According to SevenNet-0 (machine-learned potential), TaN (P63/mmc) has a ΔEf of -1.0 eV/atom. In experiments on TaN (phase not stated), the formation enthalpy is -58.2 kcal/mol (298 K).
According to PBE+D3(BJ), BiSbTe3 (C2/m) has a lattice parameter a of 20.16 Å, a b of 4.320 Å, a unit-cell edge length c of 7.495 Å, a density of 7.314 g/cm^3, a mean distance to the closest neighbouring atom of 3.043 Å and an interaxial angle β in the conventional cell of 97.04 °.
At the DFT-LDA level, ordered Al0.25Ga0.75N (Pm-3m) shows a ne − no of 0.000.
According to GGA-PBEsol, a (11-20) slab of Al2CTe (R3m) (thickness t = 5.4 Å) has an IP of 4.4 eV.
According to GGA-PBEsol, the (001) surface of CrSb2 (Pnnm) (6.3 Å film) has a net magnetic moment μ of 1.1 μ_B/atom.
According to r²SCAN, a (100) slab of ZrGa2-type TiAl2 (thickness t = 7.9 Å) has a near-Fermi-level density of states (DOS, window half-width ≈ 0.2 eV) of 0.674 states/eV per atom.
According to GGA-PBEsol, FeCoPdNi (Pmmm) has a lattice parameter a of 3.567 Å, a b of 3.584 Å and a unit-cell edge length c of 3.690 Å.
At the r²SCAN level, Sc substituting for Ti (site 1 of 3) in WTi3Si4 (Pmm2) (1 in 12) shows an energy of substitution of 0.5 eV.
According to GGA-PBE, WMo2AlN4 (Cm) has a near-Fermi-level density of states (DOS, window half-width ≈ 0.2 eV) of 0.378 states/eV per atom, a Voigt–Reuss–Hill shear modulus of 58.91 GPa and a Young's modulus E in the Hill approximation of 153.0 GPa.
According to HSE06@PBE, a (010) slab of o-HfO2 (Pca21) (thickness t = 10.1 Å) has a CBM depth below vacuum of 3.0 eV. In the lab, HfO2 (phase not stated) shows an electron affinity of 2.7 eV.
At the RPBE level, a substitutional Bi impurity at the Sn site (site 1 of 2) in Au3Ag3Sn2 (P-6m2) (25% Bi-doped) (remark: doubtful) shows a near-Fermi-level density of states (DOS, window half-width ≈ 0.4 eV) of 0.269 states/eV per atom.
According to HSE06@PBE, a sheet of SnGeSe2 (Pmc21) (2 layers) (remark: doubtful) has an IP of 4.3 eV.